| formula | symmetry | functional | result |
|---|---|---|---|
| AgSbSO₂F₆ | P2₁/c, #14 | r²SCAN | mean Bader basin volume (Ag) 19.1 Å³; mean Bader basin volume (Sb) 8.2 Å³; mean Bader basin volume (S) 14.1 Å³; mean Bader basin volume (O) 17.1 Å³; mean Bader basin volume (F) 15.3 Å³ |
| A-site-ordered perovskite YCu₃Mn₄O₁₂ | - | r²SCAN+U | reflectance (450 nm) 27 %; reflectance (550 nm) 26 %; reflectance (633 nm) 25 %; reflectance (650 nm) 26 % |
| BaAu₃In₂ | Cmcm, #63 | r²SCAN | interband ε2 (0.5 eV) 63; interband ε2 (0.75 eV) 45; interband ε2 (1 eV) 41; interband ε2 (1.25 eV) 28; interband ε2 (1.5 eV) 23; interband ε2 (2 eV) 16 |
| Pr₃Co₁₁B₄ | P6/mmm, #191 | r²SCAN | net moment without 4f moments 9.7 μB per formula unit; magnetisation without 4f moments 0.51 T; spin polarisation at Fermi level percent without 4f moments -66 |
| Ba₆BiSe₂I₃ | C2/m, #12 | r²SCAN+rVV10 | mean Bader charge (Ba) 1.29 e; mean Bader charge (Bi) -1.86 e; mean Bader charge (Se) -1.54 e; mean Bader charge (I) -0.93 e |
| Sc5Se7 | C2/m | r²SCAN | interband ε2 (0.5 eV) 6.6; interband ε2 (0.75 eV) 6.0; interband ε2 (1 eV) 4.9; interband ε2 (1.25 eV) 2.6; interband ε2 (1.5 eV) 1.4; interband ε2 (2 eV) 0.92 |
| CaNi₃ZnC | P6/mmm, #191 | r²SCAN | permittivity at 633 nm (ε1) -0.84; permittivity at 633 nm (ε2) 20 |
| Sr3Ce2ZrAs6 | C2/m | r²SCAN + spin-orbit coupling | r2SCAN gap with the coupling 0.53 eV |